r2SCAN shifted to the HSE06 gap predicts that leningradite (PbCu3V2O8Cl2) has a photon energy at which the direct absorption coefficient reaches 1 μm⁻¹ of 2.99 eV, a calculated absorption onset relative to the band gap of 0.22 eV, a photon energy at which the direct absorption coefficient reaches 10 μm⁻¹ of 3.42 eV, a direct absorption coefficient at 589 nm of 0.00 per μm and a maximum theoretical PV efficiency for a 0.5-micrometer-thick absorber (direct absorption only) of 4.5 %. r²SCAN gives Pd5SnBi (space group P4/mmm) a volume of 18.0 Å^3/atom. r2SCAN+rVV10 predicts that Tl2ZnCl2F2 (space group C2/m) has a ΔHf of -1.78 eV/atom. r²SCAN gives Ca3MgIn (space group Cmcm) an unsigned quadrupole coupling constant (QCC) of In of 40.9 MHz and a highest nuclear quadrupole resonance frequency of indium of 6.81 MHz. r²SCAN gives Pd6ZnAl5 (space group Immm) a spectral width of the hyperbolic regime of 0.00 eV and an absorptive part ε2 of the interband dielectric function averaged from 800 to 2500 nm of 2.9. r²SCAN gives SrCuW2O8 (space group P-1) a DOS effective mass md* of the conduction band of 9.0 mₑ, an effective conduction band density of states (300 K) of 6.7e+20 cm^-3, an energy of the next same-spin conduction band above the lowest conduction band of 1.94 eV, an effective mass of a hole (m*h) of 2.2 mₑ, a hole DOS mass mdh of 5.0 mₑ and a 300 K effective density of valence-band states NV of 2.8e+20 cm^-3. r²SCAN predicts that Zr2VFe3 (space group R-3m) has a volume of 15.4 Å^3/atom. r2SCAN with spin–orbit coupling gives ordered ZnW0.5Mo0.5N2 (space group P-6m2) a spin-orbit-induced spin splitting in the valence band of 0.00 meV and a spin splitting of the conduction band of 42 meV.